Computed values

[DFT (r2SCAN)] amorphous indium gallium zinc oxide with an atomic ratio of In:Ga:Zn = 10:1:1, O atom (bonded to 2 In, 1 Ga and 1 Zn; to 3 In and 1 Ga without the defect; 2.40 Å from the defect) at an O vacancy holding two H (charge +2; as one H on metal and a hydroxyl; the missing O was bonded to 2 Ga and 1 Zn; nearest metals Ga at 1.8 Å, Zn at 1.9 Å, Ga at 2.8 Å, Ga at 3.2 Å and In at 3.5 Å) (remark: not checked against measurements; a learned potential made the glass; without the cell's charged background, about 0.2 eV higher per unit of positive charge; with the core hole its sign may differ): O 1s XPS binding energy shift (initial-state approximation) referenced to the mean of all O sites in the defect-free film = 0.75 eV, O 1s binding energy shift without final-state effects, relative to the same atom in the absence of the defect = 0.53 eV
[DFT (r2SCAN)] amorphous In-Ga-Zn oxide (In:Ga:Zn = 2:3:1), O atom (bonded to 4 In; 2.95 Å from the defect) at interstitial H (charge -1; as H on metal; nearest metals In at 1.9 Å, In at 1.9 Å, In at 2.8 Å, Ga at 3.0 Å and Ga at 3.1 Å) (remark: not checked against measurements; a learned potential made the glass; usually not the lowest form at this charge; includes a lasting rearrangement of the glass; without the cell's charged background, about 0.2 eV higher per unit of positive charge; with the core hole its sign may differ): O 1s XPS binding energy shift (initial-state approximation) referenced to the mean of all O sites in the defect-free film = -0.17 eV, O 1s binding energy shift without final-state effects, relative to the same atom in the absence of the defect = 0.28 eV
[DFT (r2SCAN)] amorphous InGaO_x (In/Ga = 1/2), O atom (bonded to 2 In and 2 Ga; 3.49 Å from the defect) at interstitial H (charge +1; as a hydroxyl; nearest metals Ga at 2.6 Å, Ga at 2.6 Å, Ga at 2.7 Å, Ga at 3.1 Å and In at 3.3 Å) (remark: not checked against measurements; a learned potential made the glass; includes a lasting rearrangement of the glass; without the cell's charged background, about 0.2 eV higher per unit of positive charge; with the core hole its sign may differ): O 1s XPS binding energy shift (initial-state approximation) referenced to the mean of all O sites in the defect-free film = 0.10 eV, O 1s binding energy shift without final-state effects, relative to the same atom in the absence of the defect = 0.30 eV
[DFT (r2SCAN)] amorphous In-Ga-Zn oxide (In:Ga:Zn = 2:1:2), O atom (bonded to 3 In and 1 Zn; 2.56 Å from the defect) at interstitial H (charge -1; as H on metal; nearest metals Zn at 1.6 Å, In at 2.1 Å, In at 2.6 Å, In at 3.0 Å and In at 3.4 Å) (remark: not checked against measurements; a learned potential made the glass; usually not the lowest form at this charge; without the cell's charged background, about 0.2 eV higher per unit of positive charge; with the core hole its sign may differ): O 1s XPS binding energy shift (initial-state approximation) referenced to the mean of all O sites in the defect-free film = -0.05 eV, O 1s binding energy shift without final-state effects, relative to the same atom in the absence of the defect = -0.28 eV
[DFT (r2SCAN)] amorphous GaZnO_x (Ga/Zn = 5/1), O atom (bonded to 2 Ga; to 3 Ga without the defect; 3.70 Å from the defect) at interstitial H (charge -1; as a hydroxyl; nearest metals Ga at 2.4 Å, Ga at 2.5 Å, Ga at 2.5 Å, Ga at 2.6 Å and Zn at 2.6 Å) (remark: not checked against measurements; a learned potential made the glass; metals trap two of the electrons; includes a lasting rearrangement of the glass; without the cell's charged background, about 0.2 eV higher per unit of positive charge; with the core hole its sign may differ): O 1s XPS binding energy shift (initial-state approximation) referenced to the mean of all O sites in the defect-free film = -0.73 eV, O 1s binding energy shift without final-state effects, relative to the same atom in the absence of the defect = -0.43 eV
[DFT (r2SCAN)] amorphous GaZnO_x (Ga/Zn = 1/5), O atom (neighbours Ga at 1.81 Å (which has 4 O), Zn at 1.95 Å (4 O), Zn at 1.95 Å (4 O); 3.18 Å from the defect) at an O vacancy holding one H (charge +1; as H on metal; the missing O was bonded to 1 Ga and 3 Zn; nearest metals Zn at 1.7 Å, Zn at 2.1 Å, Zn at 2.2 Å, Ga at 3.0 Å and Zn at 3.4 Å) (remark: not checked against measurements; a learned potential made the glass; without the cell's charged background, about 0.2 eV higher per unit of positive charge; with the core hole its sign may differ): O 1s XPS binding energy shift (initial-state approximation) referenced to the mean of all O sites in the defect-free film = -0.44 eV, O 1s binding energy shift without final-state effects, relative to the same atom in the absence of the defect = -0.78 eV
[DFT (r2SCAN)] amorphous GaZnO_x (Ga/Zn = 1/2), O atom (neighbours Zn at 1.85 Å (which has 3 O), Zn at 1.94 Å (4 O), Zn at 1.99 Å (5 O), Zn at 2.48 Å (5 O)), melt-quench model no. 4, without defects (remark: not checked against measurements; a learned potential made the glass): O 1s XPS binding energy shift (initial-state approximation) referenced to the mean of all O sites in the defect-free film = 0.00 eV
[DFT (r2SCAN)] amorphous InZnO_x (In/Zn = 2/1), O atom (bonded to 2 In and 1 Zn; to 2 In and 2 Zn without the defect; 2.65 Å from the defect) at interstitial H (charge +1; as a hydroxyl; nearest metals Zn at 2.5 Å, In at 2.6 Å, In at 2.7 Å, In at 3.1 Å and Zn at 3.1 Å) (remark: not checked against measurements; a learned potential made the glass; includes a lasting rearrangement of the glass; without the cell's charged background, about 0.2 eV higher per unit of positive charge; with the core hole its sign may differ): O 1s XPS binding energy shift (initial-state approximation) referenced to the mean of all O sites in the defect-free film = -0.47 eV, O 1s binding energy shift without final-state effects, relative to the same atom in the absence of the defect = -0.62 eV
[DFT (r2SCAN)] amorphous GaZnO_x (Ga/Zn = 2/1), O atom (bonded to 2 Ga and 1 Zn; 2.93 Å from the defect) at an O vacancy (charge +2; the missing O was bonded to 3 Ga; nearest metals Ga at 2.5 Å, Ga at 3.3 Å, Zn at 3.3 Å, Zn at 3.4 Å and Ga at 3.5 Å) (remark: not checked against measurements; a learned potential made the glass; includes a lasting rearrangement of the glass; without the cell's charged background, about 0.2 eV higher per unit of positive charge; with the core hole its sign may differ): O 1s XPS binding energy shift (initial-state approximation) referenced to the mean of all O sites in the defect-free film = -0.07 eV, O 1s binding energy shift without final-state effects, relative to the same atom in the absence of the defect = 0.20 eV
[DFT (r2SCAN)] amorphous indium gallium zinc oxide with an atomic ratio of In:Ga:Zn = 1:2:1, O atom (bonded to 1 In and 2 Ga; 3.07 Å from the defect) at interstitial H (charge +1; as a hydroxyl; nearest metals Ga at 2.5 Å, Zn at 2.5 Å, Zn at 2.6 Å, In at 2.8 Å and Ga at 3.0 Å) (remark: not checked against measurements; a learned potential made the glass; without the cell's charged background, about 0.2 eV higher per unit of positive charge; with the core hole its sign may differ): O 1s XPS binding energy shift (initial-state approximation) referenced to the mean of all O sites in the defect-free film = 0.64 eV, O 1s binding energy shift without final-state effects, relative to the same atom in the absence of the defect = 0.03 eV
[DFT (r2SCAN)] amorphous InZnO_x (In/Zn = 1/2), O atom (bonded to 3 In and 1 Zn; 3.52 Å from the defect) at interstitial H (charge -1; as a hydroxyl; nearest metals In at 2.4 Å, Zn at 2.5 Å, Zn at 2.5 Å, In at 2.6 Å and Zn at 3.4 Å) (remark: not checked against measurements; a learned potential made the glass; it may ionize in a larger cell; metals trap two of the electrons, and in HSE06 such forms are almost never as stable as charge +1; without the cell's charged background, about 0.2 eV higher per unit of positive charge; with the core hole its sign may differ): O 1s XPS binding energy shift (initial-state approximation) referenced to the mean of all O sites in the defect-free film = -0.39 eV, O 1s binding energy shift without final-state effects, relative to the same atom in the absence of the defect = -0.58 eV
[DFT (r2SCAN)] amorphous InGaO_x (In/Ga = 3/1), O atom (bonded to 4 In; 3.45 Å from the defect) at an O vacancy (charge 0; the missing O was bonded to 3 In; nearest metals In at 1.6 Å, In at 2.2 Å, In at 2.6 Å, In at 2.8 Å and Ga at 3.0 Å) (remark: not checked against measurements; a learned potential made the glass; with the core hole its sign may differ): O 1s XPS binding energy shift (initial-state approximation) referenced to the mean of all O sites in the defect-free film = 0.36 eV, O 1s binding energy shift without final-state effects, relative to the same atom in the absence of the defect = 0.09 eV
[DFT (r2SCAN)] amorphous indium gallium zinc oxide with an atomic ratio of In:Ga:Zn = 5:1:6, O atom (bonded to 1 In and 3 Zn; 2.86 Å from the defect) at an O vacancy with one H 2.4 Å away (charge -1; as H on metal; the missing O was bonded to 1 In and 2 Zn; the metals nearest to the vacant site are Zn at 1.5 Å, Zn at 1.6 Å, In at 2.4 Å, Zn at 2.8 Å and Zn at 2.9 Å) (remark: not checked against measurements; a learned potential made the glass; it may ionize in a larger cell; metals trap two of the electrons, and in HSE06 such forms are almost never as stable as charge +1; without the cell's charged background, about 0.2 eV higher per unit of positive charge; with the core hole its sign may differ): O 1s XPS binding energy shift (initial-state approximation) referenced to the mean of all O sites in the defect-free film = -0.14 eV, O 1s binding energy shift without final-state effects, relative to the same atom in the absence of the defect = -0.07 eV
[DFT (r2SCAN)] amorphous indium gallium zinc oxide with an atomic ratio of In:Ga:Zn = 3:2:1, O atom (bonded to 3 In and 1 Ga; to 2 In and 1 Ga without the defect; 2.96 Å from the defect) at interstitial H (charge -1; as a hydroxyl; nearest metals Ga at 2.6 Å, Ga at 2.6 Å, In at 2.6 Å, Ga at 2.6 Å and In at 2.7 Å) (remark: not checked against measurements; a learned potential made the glass; it may ionize in a larger cell; metals trap two of the electrons, and in HSE06 such forms are almost never as stable as charge +1; without the cell's charged background, about 0.2 eV higher per unit of positive charge; with the core hole its sign may differ): O 1s XPS binding energy shift (initial-state approximation) referenced to the mean of all O sites in the defect-free film = -0.24 eV, O 1s binding energy shift without final-state effects, relative to the same atom in the absence of the defect = -0.10 eV
[DFT (r2SCAN)] amorphous indium gallium zinc oxide with an atomic ratio of In:Ga:Zn = 1:3:6, O atom (bonded to 1 In and 2 Zn; 3.76 Å from the defect) at an O vacancy holding one H (charge +1; as H on metal; the missing O was bonded to 4 Zn; nearest metals Zn at 2.0 Å, Zn at 2.0 Å, Zn at 2.9 Å, Zn at 2.9 Å and Zn at 3.3 Å) (remark: not checked against measurements; a learned potential made the glass; without the cell's charged background, about 0.2 eV higher per unit of positive charge; with the core hole its sign may differ): O 1s XPS binding energy shift (initial-state approximation) referenced to the mean of all O sites in the defect-free film = -0.33 eV, O 1s binding energy shift without final-state effects, relative to the same atom in the absence of the defect = 0.04 eV
[DFT (r2SCAN)] amorphous indium gallium zinc oxide with an atomic ratio of In:Ga:Zn = 1:3:2, O atom (bonded to 1 In and 2 Ga; 2.17 Å from the defect) at interstitial H (charge +1; as a hydroxyl; nearest metals Zn at 2.4 Å, In at 2.5 Å, Zn at 2.6 Å, Ga at 2.8 Å and Zn at 3.5 Å) (remark: not checked against measurements; a learned potential made the glass; without the cell's charged background, about 0.2 eV higher per unit of positive charge; with the core hole its sign may differ): O 1s XPS binding energy shift (initial-state approximation) referenced to the mean of all O sites in the defect-free film = 0.14 eV, O 1s binding energy shift without final-state effects, relative to the same atom in the absence of the defect = 0.31 eV
[DFT (r2SCAN)] amorphous In-Ga-Zn oxide (In:Ga:Zn = 2:1:3), O atom (bonded to 2 Ga and 1 Zn; 2.39 Å from the defect) at interstitial H (charge +1; as a hydroxyl; nearest metals In at 2.7 Å, In at 2.8 Å, Zn at 2.8 Å, Zn at 2.8 Å and Ga at 3.1 Å) (remark: not checked against measurements; a learned potential made the glass; includes a lasting rearrangement of the glass; without the cell's charged background, about 0.2 eV higher per unit of positive charge; with the core hole its sign may differ): O 1s XPS binding energy shift (initial-state approximation) referenced to the mean of all O sites in the defect-free film = 0.64 eV, O 1s binding energy shift without final-state effects, relative to the same atom in the absence of the defect = 0.39 eV
[DFT (r2SCAN)] amorphous GaZnO_x (Ga/Zn = 1/1), O atom (bonded to 2 Ga and 2 Zn; 2.86 Å from the defect) at an O vacancy holding two H (charge +2; as one H on metal and a hydroxyl; the missing O was bonded to 1 Ga and 2 Zn; nearest metals Ga at 1.7 Å, Zn at 2.1 Å, Zn at 2.1 Å, Zn at 2.9 Å and Zn at 3.8 Å) (remark: not checked against measurements; a learned potential made the glass; without the cell's charged background, about 0.2 eV higher per unit of positive charge; with the core hole its sign may differ): O 1s XPS binding energy shift (initial-state approximation) referenced to the mean of all O sites in the defect-free film = 0.91 eV, O 1s binding energy shift without final-state effects, relative to the same atom in the absence of the defect = 0.39 eV
[DFT (r2SCAN)] In2O3 with an amorphous structure, O atom (of a hydroxyl; neighbours In at 2.23 Å (which has 7 O), In at 2.24 Å (6 O), In at 2.52 Å (5 O); H at 0.967 Å; 0.97 Å from the defect) at interstitial H (charge -1; as a hydroxyl; nearest metals In at 2.5 Å, In at 2.7 Å, In at 2.9 Å, In at 2.9 Å and In at 3.1 Å) (remark: not checked against measurements; a learned potential made the glass; the structure isn't a minimum in HSE06; it may ionize in a larger cell; metals trap two of the electrons, and in HSE06 such forms are almost never as stable as charge +1; without the cell's charged background, about 0.2 eV higher per unit of positive charge; with the core hole its sign may differ): O 1s XPS binding energy shift (initial-state approximation) referenced to the mean of all O sites in the defect-free film = 0.51 eV, O 1s binding energy shift without final-state effects, relative to the same atom in the absence of the defect = 0.71 eV
[DFT (r2SCAN)] amorphous indium gallium zinc oxide with an atomic ratio of In:Ga:Zn = 2:1:1, O atom (bonded to 2 In and 2 Zn; 3.28 Å from the defect) at interstitial H (charge -1; as H on metal; nearest metals In at 1.8 Å, Ga at 1.9 Å, Ga at 2.7 Å, Ga at 3.2 Å and In at 3.2 Å) (remark: not checked against measurements; a learned potential made the glass; the structure isn't a minimum in HSE06; usually not the lowest form at this charge; includes a lasting rearrangement of the glass; without the cell's charged background, about 0.2 eV higher per unit of positive charge; with the core hole its sign may differ): O 1s XPS binding energy shift (initial-state approximation) referenced to the mean of all O sites in the defect-free film = 0.12 eV, O 1s binding energy shift without final-state effects, relative to the same atom in the absence of the defect = -0.22 eV
[DFT (r2SCAN)] amorphous indium gallium zinc oxide with an atomic ratio of In:Ga:Zn = 1:1:4, O atom (bonded to 1 Ga and 3 Zn; 3.28 Å from the defect) at an O vacancy (charge 0; the missing O was bonded to 3 Zn; nearest metals Zn at 1.6 Å, Zn at 1.7 Å, Zn at 2.1 Å, Zn at 3.0 Å and Zn at 3.0 Å) (remark: not checked against measurements; a learned potential made the glass; with the core hole its sign may differ): O 1s XPS binding energy shift (initial-state approximation) referenced to the mean of all O sites in the defect-free film = -0.18 eV, O 1s binding energy shift without final-state effects, relative to the same atom in the absence of the defect = -0.04 eV
[DFT (r2SCAN)] Ga2O3 with an amorphous structure, O atom (bonded to 3 Ga; 2.74 Å from the defect) at an O vacancy holding one H (charge +1; as H on metal; the missing O was bonded to 3 Ga; nearest metals Ga at 1.7 Å, Ga at 1.9 Å, Ga at 2.8 Å, Ga at 2.9 Å and Ga at 3.2 Å) (remark: not checked against measurements; a learned potential made the glass; without the cell's charged background, about 0.2 eV higher per unit of positive charge; with the core hole its sign may differ): O 1s XPS binding energy shift (initial-state approximation) referenced to the mean of all O sites in the defect-free film = -0.50 eV, O 1s binding energy shift without final-state effects, relative to the same atom in the absence of the defect = 0.17 eV
[DFT (r2SCAN)] amorphous InZnO_x (In/Zn = 1/5), O atom (bonded to 1 In and 3 Zn; 1.71 Å from the defect) at interstitial H (charge +1; as a hydroxyl; nearest metals Zn at 2.4 Å, Zn at 2.4 Å, Zn at 2.5 Å, In at 2.7 Å and Zn at 2.7 Å) (remark: not checked against measurements; a learned potential made the glass; without the cell's charged background, about 0.2 eV higher per unit of positive charge; with the core hole its sign may differ): O 1s XPS binding energy shift (initial-state approximation) referenced to the mean of all O sites in the defect-free film = 0.22 eV, O 1s binding energy shift without final-state effects, relative to the same atom in the absence of the defect = -0.07 eV
[DFT (r2SCAN)] amorphous In-Zn oxide (In:Zn = 1:1), O atom (bonded to 2 In and 1 Zn; 3.69 Å from the defect) at an O vacancy holding one H (charge -1; as H on metal; the missing O was bonded to 3 In; nearest metals In at 2.1 Å, In at 2.2 Å, In at 2.3 Å, Zn at 3.1 Å and Zn at 3.2 Å) (remark: not checked against measurements; a learned potential made the glass; it may ionize in a larger cell; metals trap two of the electrons, and in HSE06 such forms are almost never as stable as charge +1; without the cell's charged background, about 0.2 eV higher per unit of positive charge; with the core hole its sign may differ): O 1s XPS binding energy shift (initial-state approximation) referenced to the mean of all O sites in the defect-free film = -0.23 eV, O 1s binding energy shift without final-state effects, relative to the same atom in the absence of the defect = -0.03 eV